Simulation summary

monoclinic sodium zinc orthosilicate (Na2ZnSiO4) [Pc], ion: Na, by: vacancy, directions: 1 by a learned potential (on structures that it relaxed and DFT didn't) => activation energy for Na vacancy hopping (machine-learned force field) 0.34 eV
hexagonal NaSnN [P63mc], ion: Na, by: vacancy by the learned potential PET-MAD (on structures that it relaxed and DFT didn't) => activation energy for Na vacancy hopping (machine-learned force field) 0.55 eV
olivine NaYGeO4, ion: Na, by: vacancy, directions: 1 by a learned potential (on structures that it relaxed and DFT didn't) => activation energy for Na vacancy hopping (machine-learned force field) 0.44 eV
NaBeH3 [P212121], ion: Na, by: vacancy by the learned potential PET-MAD (on structures that it relaxed and DFT didn't) => activation energy for Na vacancy hopping (machine-learned force field) 0.30 eV, Na vacancy migration barrier for 3D diffusion (machine-learning potential) 0.37 eV